Simulation summary

compound	symmetry	case	theory	remark	result
free-standing rutile (P42/mnm) SnO<sub>2</sub>(101) slab with 6 cation layers	-	with 1 × (3 O replaced by 2 N) on each face per 27 Å² cell	r2SCAN+rVV10	not checked against measurements	spacing between cation layers 1 and 2 (counted from the surface, mean of both faces) 2.207 Å; spacing between cation layers 2 and 3 (counted from the surface, mean of both faces) 2.669 Å; spacing between cation layers 3 and 4 (counted from the surface, mean of both faces) 2.649 Å
anatase TiO<sub>2</sub>	I4<sub>1</sub>/amd	substitutional Cu on the Ti site, charge -2, spin 1/2, about C2v symmetry, nucleus: Cu with 6 O at 1.95 to 2.32 Å, part of the defect and with the most spin	r2SCAN on HSE06 geometries	transition-metal guests' couplings missed their lab check; much of the isotropic part may be the PAW potential's error; the orbital term is left out, and may be large	isotropic ⁶³Cu hyperfine coupling a -229 MHz
bare Si(100) in the p(2×2) buckled-dimer reconstruction	-	C atom (bonded to 2 H, O and C; C-O 1.50 Å, C-C 1.50 Å) of intact adsorbed Si(OEt)4, coverage 0.85 per nm²	r2SCAN+rVV10	at best metastable, as a reacted form is lower	bond length C-H 1.09 Å; height above the adsorbate-free surface's top heavy atom 1.3 Å
clean In<sub>2</sub>O<sub>3</sub>(111) surface of the bixbyite phase	-	top In atom (originally bonded to 5 O) carrying 3 Cl and 2 NMe3 (the surface has 3 H on its O atoms), 1.78 nm² cell	r2SCAN+rVV10	a state may be metastable	Bader charge of the In atom 1.75 e; total Bader charge of the ligands -1.71 e; outward displacement of the In atom 3.05 Å; length of the In atom's shortest bond to the surface 2.13 Å; number of the In atom's remaining bonds to the surface 1
dissociation of adsorbed AlCl3I into AlCl2I* and Cl* on Al-terminated Al3Ta(110)	-	-	r2SCAN+rVV10//rev-vdW-DF2	the same calculation in rev-vdW-DF2 missed its lab check	activation barrier from the adsorbed reactant 0.78 eV
the gas-phase dissociative ionization e⁻ + PtO3 → PtO2⁺ + O + 2 e⁻	-	-	ωB97M-V//ωB97X-D3(BJ)	not checked against measurements; unsure, as CCSD(T) disagrees; spin-contaminated	thermochemical threshold energy at 0 K 13.65 eV
PbGa<sub>5</sub>Ba<sub>5</sub>	P-6m2	r2SCAN structure	HSE06 + Boltzmann transport with a constant mean free path	the same calculation in r2SCAN missed its lab check; may not be converged	apparent carrier density from the size of the mean Hall coefficient at 295 K 0.669 ×10²² cm⁻³; Hall mobility at 295 K per nm of mean free path 2.51 cm²/(V s)
Ruddlesden-Popper Ca4Zr3O10	-	stress-free, space group P21/c, the ideal Ruddlesden-Popper cell's axes a ≤ b, single domain at 0 K and fixed strain	LDA	not checked against measurements; the Ruddlesden-Popper cell can't hold tilts that may lower it	permittivity between fields of ±1 MV/cm (along b) 26.0; polarization induced by 1 MV/cm (along b) 2.21 μC/cm²; energy density stored at 1 MV/cm (along b) 1.11 J/cm³
isolated Rh adatom on Rh(111) with 0.25 ML of Ta substituted into the surface layer	-	-	PBEsol	the added element's arrangement is assumed	distance to the nearest Ta atom (at its lowest site) 2.35 Å; height above the clean surface's outermost atom (at its lowest site) 1.89 Å; Bader charge (at its lowest site) -0.26 e; magnitude of its Hirshfeld spin moment (at its lowest site) 0.00 μB
rutile TiO2 with 1 Be for Ti and 2 Ta for Ti in 8 formula units	-	lowest arrangement found, stress-free, space group Cm, the ideal rutile cell's axes a ≤ b, single domain at 0 K and fixed strain	PBEsol	the same calculation in r2SCAN+rVV10 missed its lab check; the rutile cell is partly reconstructed; the cell is polar, so this may be a frozen ferroelectric's response; undoped rutile TiO2 comes out much too soft	permittivity between fields of ±1 MV/cm (along b) 113; polarization induced by 1 MV/cm (along b, in the stiffer sense) 7.52 μC/cm²; energy density stored at 1 MV/cm (along b, in the stiffer sense) 3.55 J/cm³; polarization induced by 1 MV/cm (along b, in the softer sense) 12.37 μC/cm²; energy density stored at 1 MV/cm (along b, in the softer sense) 6.97 J/cm³
borophosphosilicate glass (BPSG) with 3 B and 2 P atoms per 14 Si atoms (Si<sub>28</sub>B<sub>6</sub>P<sub>4</sub>O<sub>75</sub> cell)	-	one CO molecule, at one cell's bottleneck, in a ring of 7 Si, 1 B, 2 P and 10 O atoms, centred 2.2 Å from the nearest atom of the undisturbed glass, closest contact C to O 2.55 Å	rev-vdW-DF2 on r2SCAN+rVV10 geometries	not checked against measurements; the glass is a bond-switching model	barrier to permeation (highest point of the easiest path through the glass, relative to the free gas) 1.45 eV; barrier to diffusion (highest point of the easiest path through the glass, relative to the lowest site) 1.67 eV
Cl adatom defect on a suspended 1T-SnSe<sub>2</sub> monolayer	-	-	r2SCAN+rVV10	not checked against measurements	binding energy of the free neutral atom to the sheet (positive if bound) 1.07 eV
clean Pt(111)	-	one impact of a neutral 6.8 eV Xe atom, incident at 45° from the normal, on a line that passes 1.63 Å from Pt at the top and 1.95 Å from Pt at the top, slab at 0 K, depths below the host's highest atom, negative above it	r2SCAN molecular dynamics	one trajectory, not a mean	depth of the projectile (at 1.3 fs) -4.42 Å; depth of the projectile (at 24 fs) -3.90 Å; depth of the projectile (at 44.4 fs) -3.44 Å; depth of the projectile (at 64.8 fs) -2.98 Å; depth of the projectile (at 85.5 fs) -2.52 Å; depth of the projectile (at 107.2 fs) -2.09 Å
clean Ru(0001)	-	band of the C-H stretch of CH3 bonded to Ru and Si (the 3rd highest in wavenumber of 3 such; one mode per cell) at the reacting site before the step Cl* + SiMe3* → SiMe3Cl (earlier: SiMe3Cl dissociates at its bond to Cl), 1.0 nm² cell	r2SCAN+rVV10	-	mean length of the stretching bonds 1.129 Å; Cartesian force constant between the bond's two atoms (along the bond) 20.6 eV/Å²
Al	Fm-3m	As substituting for Al at the (111) coherent twin boundary, relative to its site in the bulk	PBEsol on rescaled r2SCAN geometries (VASP)	not checked against measurements	site energy (0.0 Å from the fault's middle, in hexagonal stacking) -0.066 eV; site energy (2.3 Å from the fault's middle, in cubic stacking) -0.036 eV
(001)-oriented polar orthorhombic Hf<sub>0.5</sub>Zr<sub>0.5</sub>O<sub>2</sub> (space group Pca2_1) between short-circuited titanium-terminated TiN(111) electrodes	-	8 cation planes thick, ordered alloy, rock-salt TiN strained to fit the film, abrupt single-domain model, polarization counted from cubic fluorite, polarized from bottom to top, with one O vacancy in the outermost layer at the top interface, one per 79 Å², neutral cell	RPBE on r2SCAN+rVV10 geometries	not checked against measurements; the film became distorted at an interface	vacancy formation energy (relative to O2 at 0 K, uncorrected) 4.62 eV